Task: estimate the DD-r²SCAN + one-dimensional multiphonon theory with HSE06 coupling result for Sn on Ga's site next to a vacancy of In in InGaZnO4 in P2/m (with its cations ordered, on the In site with 6 O neighbours at a mean 2.19 Å, net spin 2 μB at charge 0 and 1 μB at charge -1) (remark: one charge is never the lowest (negative U); the same atoms are lower as another defect; from an extrapolated curve; such values missed their lab check badly, and real capture can be far faster).
Answer: direct nonradiative multiphonon electron capture cross section at T = 300 K, initial charge state 0 9.7e-19 cm²

Q: What does HSE06 + one-dimensional multiphonon theory give for C incorporated on the O sublattice in ferroelectric orthorhombic HfO2 (at the O site with 4 Hf neighbors (average distance 2.18 Å), spin moment 1 μB in the +3 charge state and 0 μB in the +2 charge state) (remark: it has rearranged away from the named sites; other routes probably dominate; such values missed their lab check badly, and real capture can be far faster)?
A: The direct nonradiative multiphonon electron capture cross section at T = 300 K, initial charge state +3 is 2.1e-22 cm², the direct nonradiative multiphonon electron capture cross section at T = 150 K, initial charge state +3 is 1.5e-23 cm², the direct nonradiative multiphonon electron capture cross section at T = 450 K, initial charge state +3 is 3.8e-21 cm², the direct multiphonon rate coefficient for electron capture at T = 300 K into the defect with initial charge q = +3 is 1.8e-15 cm³/s and the E_a of the electron capture cross section around 300 K, defect initially in charge state +3 is 0.16 eV.

Task: estimate the HISS + one-dimensional multiphonon theory with HSE06 coupling result for As on Si's site next to interstitial H in 4H-SiC in P63mc (on the quasi-cubic site of Si, net spin 1 μB at charge +1 and 0 μB at charge 0, in a metastable form at charge +1) (remark: one charge is never the lowest (negative U); other routes probably dominate; such values missed their lab check badly, and real capture can be far faster).
Answer: direct nonradiative multiphonon electron capture cross section at T = 300 K, initial charge state +1 1.3e-23 cm²

Task: estimate the HISS + one-dimensional multiphonon theory with HSE06 coupling result for a pair made of Ge incorporated on the Ga sublattice and Mn incorporated on the Ga sublattice in GaN (total spin moment of 4 μB in the +1 charge state and 5 μB in the 0 charge state) (remark: other routes probably dominate; such values missed their lab check badly, and real capture can be far faster).
Answer: direct nonradiative multiphonon electron capture cross section at T = 300 K, initial charge state +1 5e-24 cm²